Calculated properties

chalcopyrite copper indium telluride by DFT (r2SCAN) -> ρ 5.94 g/cc, decomposition energy ΔE_d (compound minus competing phases) -46 meV per atom; vs measured: density 6.1 g/cm³ (chalcopyrite)
scheelite-type lutetium orthovanadate (I4₁/a) by DFT (PBE) -> ρ 6.88 g/cc, decomposition energy ΔE_d (compound minus competing phases) 45 meV per atom, cohesive energy 6.62 eV per atom; vs measured: LuVO4 (zircon type, I41/amd): density 6.23 g/cm³